Calculated properties

Ge(111), with one H on each top Ge atom, etch step (*Ge)GeBr3 + HF(g) + H2O(g) → *GeH + GeBr3F(g) + H2O(g) (HF breaking the last Ge-Ge back bond, with H2O as the proton's relay), 1.25 nm² cell; HSE06-D3(BJ)//r2SCAN+rVV10 (remark: r2SCAN+rVV10 missed its lab check on barriers; a lower path may exist); activation energy from the adsorbed state 2.87 eV; ΔE‡ measured from the separated reactants 2.09 eV; ΔE‡_rev (adsorbed products → TS) 1.80 eV
(101) face of α-cristobalite (SiO$_{2}$) bearing 4.9 single silanols (≡Si–OH) per square nanometre, reaction O-SiH2(NHtBu)* + O → O-SiH(NHtBu)* + OH (hydrogen abstraction by a radical; following O-H* + SiH2(NHtBu)2 → O-SiH2(NHtBu)* + tBuNH2; the grafted Si is bonded to one O of the surface), 1.63 nm² supercell; r2SCAN+rVV10 (remark: not checked against measurements; no saddle was found); energy barrier from the path's initial state 0.00 eV; effective barrier with desorption included (largest climb from any state to a later one along the reaction path) 0.22 eV
fluorinated wurtzite ZnO(10-10), with 11.9 F per nm², ligand transfer F* + SiH2Cl2 → Cl* + SiH2FCl, which hands Cl to a top Zn atom (originally bonded to 4 F and 1 O), 1.34 nm² cell; RPBE//r2SCAN+rVV10 (remark: r2SCAN+rVV10 missed its lab check on barriers; the surface is metastable, as it has a lower form); activation energy from the adsorbed state 0.63 eV; energy of the TS referenced to the separated reactants 1.01 eV; barrier for the reverse step, starting from the adsorbed products 1.44 eV; overall activation energy with desorption included, taken as the largest climb from any state to a later one 1.01 eV
β-Si$_{3}$N$_{4}$(10$\bar{1}$0) surface with 4.5 NH$_{2}$ groups and 4.5 NH groups per nm², etch step (*N)2Si(OH)2 + H2O(g) → (*N)Si(OH)3 + *NH (H2O breaking the Si-N back bond; once the site has reacted with 1 H2O), 1.32 nm² surface cell; HSE06-D3(BJ)//r2SCAN+rVV10 (remark: r2SCAN+rVV10 missed its lab check on barriers; a lower path may exist); activation energy from the adsorbed state 2.42 eV; ΔE‡ measured from the separated reactants 1.80 eV; reverse activation barrier 1.97 eV
H-terminated Si(100)-(2×1) with one H per dimer atom, reaction Si-H* + Zr(NEtMe)4 → Si-NEtMe* + ZrH(NEtMe)3 (ligand's swap with surface hydrogen), 1.18 nm² supercell; HSE06-D3(BJ)//r2SCAN+rVV10 with a ωB97M-V cluster correction (remark: not checked against measurements; crowded by its periodic images; the saddle covers only part of the step); activation energy from the adsorbed state 0.93 eV; E(TS) − E(separated reactants) -0.04 eV; ΔE‡_rev (adsorbed products → TS) 0.78 eV
H-covered AlN(0001)-2×2 with N adatoms, reaction B(C2H5)3(g) + H* → B(C2H5)2* + C2H6(g) (exchange with a surface group; the molecule's C atom bonds to the surface group's H atom, and the rest of the molecule stays on the surface) at a surface N adatom, 1.00 nm² supercell; rev-vdW-DF2//r2SCAN+rVV10 (remark: not checked against measurements; a higher saddle may lie on the way); energy barrier from an intermediate 1.22 eV; E(TS) − E(separated reactants) -0.66 eV; ΔE‡_rev (from an intermediate) 1.23 eV
fivefold-coordinated site on GaF$_{3}$(01$\bar{1}$2), ligand transfer F* + SiCl4 → Cl* + SiFCl3, which hands Cl to a top Ga atom (originally bonded to 5 F; already with 1 Cl in place of as many F), 2.01 nm² surface cell; r2SCAN+rVV10 (remark: this method missed its lab check on barriers; a higher saddle may lie on the way; other bonds change too; the saddle covers only a later part of the step); forward activation energy, relative to the initial state (IS) 0.01 eV; energy of the TS referenced to the separated reactants -0.82 eV
fluorinated α-Al$_{2}$O$_{3}$(0001) with 15.3 F/nm², ligand transfer F* + Al(C2H5)3 → C2H5* + AlF(C2H5)2, which hands C2H5 to a top Al atom (originally bonded to 3 O and 3 F), 1.37 nm² surface cell; ωB97M-V//r2SCAN+rVV10 (remark: r2SCAN+rVV10 missed its lab check on barriers; a surface atom is also pulled from its site); activation energy from the adsorbed state 1.45 eV; energy of the TS referenced to the separated reactants 0.83 eV; barrier for the reverse step, starting from the adsorbed products 0.69 eV